Simulation summary

formula  space group  system  theory  remark  result
trigonal CaTiTeO6  No. 149  vacancy on the Ca sublattice, under the most favorable growth conditions for the defect  r2SCAN with HSE06 band edges  further charges may be stable  formation energy at the VBM for charge state +2 2.40 eV; formation energy at the VBM for charge state +1 4.23 eV; formation energy at the VBM for charge state -2 8.18 eV
brownmillerite Sr2In2O5  Ima2  Sr on In's site, site 4b at 0.25 0.56 0.03  r2SCAN with HSE06 band edges  further charges may be stable  number of unpaired electrons per defect of charge 0 1; number of unpaired electrons per defect of charge -1 0.00